We ran r²SCAN on V4O5 (space group I4/m) (on the lattice of Ti4O5) and found that its average distance from each atom to its closest neighbor is 2.029 angstrom and its average nearest-neighbor distance at the 6-coordinate V site is 2.067 angstrom. We ran GGA-PBEsol on MnTi₂Se₄ (space group No. 12) (uud spin arrangement) and found that its average distance from each atom to its closest neighbor is 2.533 angstrom. When Cu₄P₃S₄ (space group No. 2) (in the unit cell of Cu₄P₃Se₄) is calculated with r²SCAN, the average distance from each atom to its closest neighbor is 2.165 angstrom and the average S-site bond length (first coordination sphere) is 2.383 angstrom. When ScMn₂Al₄ (space group No. 139) (in the unit cell of ScMn₂Ga₄) is calculated with r²SCAN, the average distance from each atom to its closest neighbor is 2.606 angstrom and the average nearest-neighbor distance at the 9-coordinate Al site is 2.681 angstrom. When UCu₂P₂O₁₀ (space group No. 12) (under biaxial strain of +3% in the (010) plane, other dimensions fixed) is calculated with GGA-PBEsol, the average distance from each atom to its closest neighbor is 1.659 angstrom, the shortest O–neighbor distance in the first coordination shell is 1.525 angstrom and the maximum first-shell O–neighbour separation r_max is 1.807 angstrom. We ran r²SCAN on V2MoSn (space group Ama2) (+1.5% biaxial strain in the (010) plane, other dimensions held) and found that its average distance from each atom to its closest neighbor is 2.568 angstrom, its shortest Sn–neighbor distance in the first coordination shell is 2.777 angstrom and its maximum first-shell Sn–neighbour separation r_max is 2.862 angstrom. When Mg₄HgS₂Te₃ (space group No. 8) (in the unit cell of Cd₄HgS₂Te₃) is calculated with HSE, the average distance from each atom to its closest neighbor is 2.621 angstrom and the average nearest-neighbor distance at the 4-coordinate Mg site is 2.722 angstrom. When Fe₂Au₆Li (space group No. 12) (in the unit cell of Fe₂Au₆Cu) is calculated with GGA-PBEsol, the average distance from each atom to its closest neighbor is 2.665 angstrom and the average nearest-neighbor distance at the 12-coordinate Li site is 2.764 angstrom. We ran GGA-PBEsol on AuHgF5 (space group C2/m) (remark: doubtful) and found that its average distance from each atom to its closest neighbor is 2.030 angstrom, its lattice constant b is 4.215 angstrom, its unit cell dimension c is 6.727 angstrom, its ∠(a, c) of the conventional cell is 127.2 deg and its average nearest-neighbor distance at the 6-coordinate Au site is 2.121 angstrom. We ran GGA-PBEsol on AgInOS (space group No. 14) (in the unit cell of AgGaOS) and found that its average distance from each atom to its closest neighbor is 2.278 angstrom and its average nearest-neighbor distance at the 3-coordinate In site is 2.179 angstrom. We ran HSE on Cs₃Tl₂GaO₆ (space group No. 12) (under biaxial strain of +1.5% in the (010) plane, other dimensions fixed) and found that its average distance from each atom to its closest neighbor is 2.369 angstrom, its shortest Cs–neighbor distance in the first coordination shell is 2.982 angstrom and its maximum first-shell Cs–neighbour separation r_max is 3.458 angstrom. We ran GGA-PBEsol on BaEuIrZn₆ (space group No. 156) (in the unit cell of BaCaIrZn₆) and found that its average distance from each atom to its closest neighbor is 2.707 angstrom and its average nearest-neighbor distance at the 18-coordinate Eu site is 3.351 angstrom. We ran r²SCAN+D3(BJ) on C₆H₁₈B₃Cl₆N₃Ge₃ (space group No. 161) (in the unit cell of C₆H₁₈B₃Cl₆N₃Si₃) and found that its average distance from each atom to its closest neighbor is 1.335 angstrom and its average nearest-neighbor distance at the 4-coordinate Ge site is 2.053 angstrom. We ran HSE on Zn₅In₂Se₈ (space group No. 119) (in the unit cell of Zn₅In₂S₈) and found that its average distance from each atom to its closest neighbor is 2.390 angstrom and its average Se-site bond length (first coordination sphere) is 2.432 angstrom. We ran GGA-PBEsol on Cu2Al (space group Immm) and found that its average distance from each atom to its closest neighbor is 2.524 angstrom, its lattice parameter a is 2.891 angstrom, its lattice constant b is 3.157 angstrom, its unit cell dimension c is 8.065 angstrom and its average nearest-neighbor distance at the 12-coordinate Cu site is 2.614 angstrom. When W₇Rh₆ (space group No. 166) (in the unit cell of Hf₇Rh₆) is calculated with r²SCAN, the average distance from each atom to its closest neighbor is 2.681 angstrom and the average W-site bond length (first coordination sphere) is 3.039 angstrom. We ran r²SCAN on Pd₄Ag₃Al (space group No. 139) (in the unit cell of Pd₄Zn₃Al) and found that its average distance from each atom to its closest neighbor is 2.614 angstrom and its average nearest-neighbor distance at the 14-coordinate Ag site is 2.811 angstrom. We ran r²SCAN+rVV10 on CdSn₂O₂I₂ (space group No. 12) (in the unit cell of CdSn₂O₂Br₂) and found that its average distance from each atom to its closest neighbor is 2.390 angstrom and its average nearest-neighbor distance at the 2-coordinate I site is 2.916 angstrom. When Mg2InSbO6 (space group R3) (+2% uniaxial strain along [0001], other dimensions held) is calculated with HSE, the average distance from each atom to its closest neighbor is 2.021 angstrom, the shortest In–neighbor distance in the first coordination shell is 2.113 angstrom and the maximum first-shell In–neighbour separation r_max is 2.278 angstrom. We ran r²SCAN+D3(BJ) on C₆H₆N₂O₂Te (space group No. 2) (under biaxial strain of +2% in the (001) plane, other dimensions fixed) and found that its average distance from each atom to its closest neighbor is 1.184 angstrom, its shortest O–neighbor distance in the first coordination shell is 0.990 angstrom and its maximum first-shell O–neighbour separation r_max is 1.249 angstrom. When TiNb2TaC4 (space group P2/m) (+3.6% shear strain between [100] and [010]) is calculated with r²SCAN, the average distance from each atom to its closest neighbor is 2.191 angstrom, the shortest Nb–neighbor distance in the first coordination shell is 2.207 angstrom and the maximum first-shell Nb–neighbour separation r_max is 2.260 angstrom. When C₁₀H₈N₆ (space group No. 14) (applied [100]–[010] shear of +1.12%) is calculated with HSE06+D3, the average distance from each atom to its closest neighbor is 1.158 angstrom, the shortest C–neighbor distance in the first coordination shell is 1.076 angstrom and the maximum first-shell C–neighbour separation r_max is 1.445 angstrom. When Zr3C4 (space group Immm) (on the lattice of Zr3B4) is calculated with r²SCAN, the average distance from each atom to its closest neighbor is 1.999 angstrom and the average C-site bond length (first coordination sphere) is 2.191 angstrom. We ran r²SCAN on Ni3P-type Ta₃Ge (under biaxial strain of +3% in the (001) plane, other dimensions fixed) and found that its average distance from each atom to its closest neighbor is 2.665 angstrom, its shortest Ge–neighbor distance in the first coordination shell is 2.656 angstrom and its maximum first-shell Ge–neighbour separation r_max is 2.982 angstrom. We ran r²SCAN on Cs₂RbCoO₆ (space group No. 225) (remark: doubtful) and found that its average distance from each atom to its closest neighbor is 2.180 angstrom and its average nearest-neighbor distance at the 6-coordinate Co site is 1.781 angstrom. When IrIn4 (space group Im-3m) (on the lattice of FeIn4) is calculated with r²SCAN, the average distance from each atom to its closest neighbor is 2.634 angstrom and the average nearest-neighbor distance at the 8-coordinate Ir site is 2.634 angstrom. We ran HSE on orthorhombic tridymite (SiO₂) (space group No. 20) (applied [001]–[100] shear of +1.8%) and found that its average distance from each atom to its closest neighbor is 1.605 angstrom, its shortest O–neighbor distance in the first coordination shell is 1.601 angstrom and its maximum first-shell O–neighbour separation r_max is 1.610 angstrom. When PbAl2O4 (space group P21/m) (on the lattice of CaAl2O4) is calculated with HSE, the average distance from each atom to its closest neighbor is 1.926 angstrom and the average nearest-neighbor distance at the 7-coordinate Pb site is 2.489 angstrom. When Y₂ScInN₄ (space group No. 47) (in the unit cell of Y₂ScGaN₄) is calculated with r²SCAN, the average distance from each atom to its closest neighbor is 2.319 angstrom and the average nearest-neighbor distance at the 6-coordinate In site is 2.383 angstrom. We ran GGA-PBEsol on Hg3ZnSe2Te2 (space group R3m) (on the lattice of Cd3ZnSe2Te2) and found that its average distance from each atom to its closest neighbor is 2.635 angstrom and its average nearest-neighbor distance at the 4-coordinate Hg site is 2.695 angstrom. We ran GGA-PBEsol on ScPtCo₂ (space group No. 123) (↑↑↓↓) and found that its average distance from each atom to its closest neighbor is 2.663 angstrom. We ran r²SCAN on LaAu₄Cd₃ (space group No. 123) (in the unit cell of LaAu₄Al₃) and found that its average distance from each atom to its closest neighbor is 2.682 angstrom and its average Cd-site bond length (first coordination sphere) is 2.615 angstrom.